[HSE06 on r2SCAN geometries] amorphous In-Ga oxide (In:Ga = 1:5), O atom (bonded to 3 Ga at 1.82 to 2.08 Å), defect-free, quenched sample 6 (remark: such values missed their lab check; a learned potential made the glass): quadrupole coupling C_Q of ¹⁷O = 6.56 MHz
[DFT-r2SCAN] amorphous indium-gallium oxide (2:1 In:Ga), O atom (bonded to 3 In and 1 Ga; 2.79 Å from the defect) at interstitial H (charge -1; as H on metal; nearest metals In at 1.8 Å, Ga at 2.5 Å, Ga at 2.8 Å, Ga at 2.9 Å and Ga at 3.0 Å) (remark: such values missed their lab check; a learned potential made the glass; usually not the lowest form at this charge; includes a lasting rearrangement of the glass; the sign means little, as η is near 1): quadrupole coupling C_Q of ¹⁷O = -2.57 MHz, field-gradient asymmetry η = 0.92
[LAK on r2SCAN geometries] amorphous indium gallium zinc oxide with an atomic ratio of In:Ga:Zn = 4:1:1, O atom (bonded to 3 In and 1 Zn; 2.83 Å from the defect) at interstitial H (charge -1; as a hydroxyl; nearest metals Zn at 2.5 Å, In at 2.5 Å, In at 2.7 Å, In at 2.8 Å and In at 3.0 Å) (remark: such values missed their lab check; a learned potential made the glass; metals trap two of the electrons, and in HSE06 such forms are almost never as stable as charge +1; includes a lasting rearrangement of the glass; the sign means little, as η is near 1): quadrupole coupling C_Q of ¹⁷O = 2.19 MHz
[HSE06 on r2SCAN geometries] amorphous gallium-zinc oxide (1:5 Ga:Zn), O atom (bonded to 4 Zn; 3.41 Å from the defect) at interstitial H (charge +1; as a hydroxyl; nearest metals Zn at 2.4 Å, Zn at 2.4 Å, Zn at 2.5 Å, Zn at 2.6 Å and Zn at 2.8 Å) (remark: such values missed their lab check; a learned potential made the glass; includes a lasting rearrangement of the glass; the sign means little, as η is near 1): quadrupole coupling C_Q of ¹⁷O = 2.06 MHz
[DFT-r2SCAN] amorphous indium-zinc oxide (2:1 In:Zn), O atom (bonded to 3 In and 1 Zn at 2.12 to 2.27 Å), defect-free, quenched sample 7 (remark: such values missed their lab check; a learned potential made the glass): quadrupole coupling C_Q of ¹⁷O = -2.74 MHz, field-gradient asymmetry η = 0.59
[DFT-r2SCAN] amorphous indium-zinc oxide (5:1 In:Zn), O atom (bonded to 3 In and 1 Zn; 2.80 Å from the defect) at an O vacancy holding two H (charge 0; as two H on metals; the missing O was bonded to 3 In; nearest metals In at 2.0 Å, In at 2.3 Å, In at 2.5 Å, Zn at 2.9 Å and In at 3.4 Å) (remark: such values missed their lab check; a learned potential made the glass): quadrupole coupling C_Q of ¹⁷O = 2.81 MHz, field-gradient asymmetry η = 0.65
[DFT-r2SCAN] amorphous indium gallium zinc oxide with an atomic ratio of In:Ga:Zn = 3:2:1, O atom (bonded to 1 In, 1 Ga and 1 Zn; 3.37 Å from the defect) at an O vacancy (charge 0; the missing O was bonded to 1 In, 1 Ga and 1 Zn; nearest metals Zn at 2.1 Å, In at 2.3 Å, Ga at 2.5 Å, Ga at 2.6 Å and Zn at 3.2 Å) (remark: such values missed their lab check; a learned potential made the glass): quadrupole coupling C_Q of ¹⁷O = 4.92 MHz, field-gradient asymmetry η = 0.58
[LAK on r2SCAN geometries] amorphous gallium-zinc oxide (5:1 Ga:Zn), O atom (bonded to 3 Ga and 1 Zn; 3.43 Å from the defect) at interstitial H (charge +1; as a hydroxyl; nearest metals Ga at 2.3 Å, Zn at 2.4 Å, Zn at 2.8 Å, Ga at 3.0 Å and Ga at 3.3 Å) (remark: such values missed their lab check; a learned potential made the glass): quadrupole coupling C_Q of ¹⁷O = 3.66 MHz
[DFT-r2SCAN] amorphous indium-zinc oxide (1:2 In:Zn), O atom (bonded to 1 In and 3 Zn at 1.96 to 2.11 Å), defect-free, quenched sample 4 (remark: such values missed their lab check; a learned potential made the glass): quadrupole coupling C_Q of ¹⁷O = 2.11 MHz, field-gradient asymmetry η = 0.62
[LAK on r2SCAN geometries] amorphous indium gallium zinc oxide with an atomic ratio of In:Ga:Zn = 1:1:2, O atom (bonded to 1 In and 2 Ga; 2.84 Å from the defect) at interstitial H (charge -1; as a hydroxyl; nearest metals Zn at 2.5 Å, Zn at 2.6 Å, Ga at 2.7 Å, In at 2.9 Å and Zn at 3.0 Å) (remark: such values missed their lab check; a learned potential made the glass; metals trap two of the electrons, and in HSE06 such forms are almost never as stable as charge +1; includes a lasting rearrangement of the glass): quadrupole coupling C_Q of ¹⁷O = 5.25 MHz
[HSE06 on r2SCAN geometries] amorphous indium gallium zinc oxide with an atomic ratio of In:Ga:Zn = 2:1:3, O atom (bonded to 2 In and 2 Zn at 1.88 to 2.16 Å), defect-free, quenched sample 6 (remark: such values missed their lab check; a learned potential made the glass): quadrupole coupling C_Q of ¹⁷O = 0.92 MHz
[DFT-r2SCAN] amorphous-phase Ga2O3, O atom (bonded to 3 Ga at 1.80 to 1.96 Å), defect-free, quenched sample 5 (remark: such values missed their lab check; a learned potential made the glass): quadrupole coupling C_Q of ¹⁷O = 5.49 MHz, field-gradient asymmetry η = 0.47
[LAK on r2SCAN geometries] amorphous indium gallium zinc oxide with an atomic ratio of In:Ga:Zn = 3:1:1, O atom (bonded to 3 In and 1 Ga; 2.58 Å from the defect) at an O vacancy with one H 3.6 Å away (charge -1; as H on metal; the missing O was bonded to 3 In; the metals nearest to the vacant site are Ga at 1.7 Å, In at 1.7 Å, In at 2.3 Å, In at 3.1 Å and In at 3.1 Å) (remark: such values missed their lab check; a learned potential made the glass; it may ionize in a larger cell; metals trap two of the electrons, and in HSE06 such forms are almost never as stable as charge +1): quadrupole coupling C_Q of ¹⁷O = 3.56 MHz
[LAK on r2SCAN geometries] amorphous indium-zinc oxide (1:3 In:Zn), O atom (of a hydroxyl; neighbours Zn at 2.12 Å (which has 4 O), In at 2.21 Å (6 O), In at 2.27 Å (4 O); H at 0.969 Å; 0.97 Å from the defect) at an O vacancy holding two H (charge +2; as one H on metal and a hydroxyl; the missing O was bonded to 1 In and 3 Zn; nearest metals In at 1.9 Å, Zn at 2.2 Å, Zn at 2.2 Å, Zn at 2.3 Å and In at 3.3 Å) (remark: such values missed their lab check; a learned potential made the glass): quadrupole coupling C_Q of ¹⁷O = -6.64 MHz, field-gradient asymmetry η = 0.06
[DFT-r2SCAN] amorphous indium gallium zinc oxide with an atomic ratio of In:Ga:Zn = 1:3:6, O atom (bonded to 1 Ga and 3 Zn; to 1 Ga and 2 Zn without the defect; 3.19 Å from the defect) at interstitial H (charge +1; as a hydroxyl; nearest metals Zn at 2.4 Å, Zn at 2.4 Å, Zn at 2.6 Å, Ga at 2.8 Å and Zn at 2.8 Å) (remark: such values missed their lab check; a learned potential made the glass; includes a lasting rearrangement of the glass): quadrupole coupling C_Q of ¹⁷O = -3.12 MHz, field-gradient asymmetry η = 0.87
[HSE06 on r2SCAN geometries] amorphous indium gallium zinc oxide with an atomic ratio of In:Ga:Zn = 1:4:1, O atom (bonded to 2 Ga and 1 Zn at 1.81 to 2.05 Å), defect-free, quenched sample 8 (remark: such values missed their lab check; a learned potential made the glass): quadrupole coupling C_Q of ¹⁷O = 5.02 MHz